Computed values

We ran r²SCAN on KNaNiF4 (Fmm2) (-1.5% biaxial strain in the (001) plane) and found that its longest distance from K to its first shell of neighbours is 2.755 Å and its strain normal to the (001) plane is 0.967 %.
We ran PBEsol on KLiTa2O6 (C2) (+1% biaxial strain in the (010) plane) and found that its longest distance from K to its first shell of neighbours is 3.263 Å and its strain normal to the (010) plane is -0.672 %.
When KCu2TaSe4 (Ama2) (-1% biaxial strain in the (010) plane) is calculated with r²SCAN, the longest distance from K to its first shell of neighbours is 3.872 Å and the strain normal to the (010) plane is 0.816 %.
When orthorhombic K$_5$RbS$_6$ (Amm2) (under biaxial strain of -4.5% in the (100) plane) is calculated with PBE, the longest distance from K to its first shell of neighbours is 3.311 Å and the strain normal to the (100) plane is 4.445 %.
We ran PBE on KLaPt2Sb2 (Pmm2) (-1.5% biaxial strain in the (001) plane) and found that its longest distance from K to its first shell of neighbours is 3.514 Å and its strain normal to the (001) plane is 1.383 %.
We ran PBEsol on orthorhombic KLaO$_6$Zr$_2$ (Pmm2) (at 6 GPa) and found that its longest distance from K to its first shell of neighbours is 3.506 Å and its change in volume is -3.785 %.
We ran r²SCAN on KBiRu2O6 (Imm2) (-1.5% uniaxial strain along [001]) and found that its longest distance from K to its first shell of neighbours is 2.637 Å and its mean transverse strain is 0.542 %.
We ran PBEsol on orthorhombic KRbS$_3$ (Cmc2$_1$) (-3% uniaxial strain parallel to [001]) and found that its longest distance from K to its first shell of neighbours is 3.683 Å and its mean transverse strain is 0.722 %.
We ran LDA on K4Cl3Br (Pmmm) (+1.2% biaxial strain in the (010) plane) and found that its longest distance from K to its first shell of neighbours is 3.762 Å and its strain normal to the (010) plane is -0.990 %.